Gd$_2$FeSc$_2$Cl$_4$ (No. 9) / r2SCAN / V/N: 24.4 Å³ per atom